First-principles data

hexagonal pentatitanium trisilicide(10-11) slab by DFT (r2SCAN) → surface energy 2.36 J/m2
InGa3O6 [Cm], (010) surface by DFT (r2SCAN) → surface energy 1.60 J/m2
MgZr3Zn4 [I4/mmm], (001) surface by DFT (r2SCAN) → surface energy 1.59 J/m2
LuAuO2(20-21) slab [P63/mmc, no. 194] by DFT (r2SCAN) (remark: may be polar) → surface energy 1.10 J/m2
AgMg2AlS4(1 0 1) slab [I-42m, no. 121] by r2SCAN+rVV10 (remark: may be polar) → surface energy 1.01 J/m2
Th3In(1 1 1) slab [Pm-3m, no. 221] by r2SCAN+rVV10 → surface energy 1.33 J/m2
Sc6AsS5 [C2/m], (10-1) surface by DFT (r2SCAN) → surface energy 0.65 J/m2
Nb5N6(11-22) slab [P63/mcm, no. 193] by DFT (r2SCAN) → surface energy 2.15 J/m2